{"formula": "am-SiO2 with 4.1 F per nm² of surface", "case": "ligand transfer F* + SiCl2(CH3)2 → Cl* + SiFCl(CH3)2, which hands Cl to a top Si atom (originally bonded to 3 O and 1 F), 1.45 nm² slab cell", "xc": "r²SCAN+rVV10", "remark": "one patch of a glass that a learned potential made", "Cl-Si separation at the saddle point (bond formed in the reaction) [Å]": 2.15, "Si-F separation at the saddle point (bond formed in the reaction) [Å]": 1.90, "silicon-chlorine distance in the transition-state geometry, for the bond that breaks [Å]": 2.42, "fluorine-silicon distance in the transition-state geometry, for the bond that breaks [Å]": 1.92, "lower bound on ν‡, the imaginary frequency at the saddle point [cm^-1]": 118}